DFT results

Task: estimate the r²SCAN result for Ca3Ag8In (R3m).
Answer: volume 21.3 Å³/atom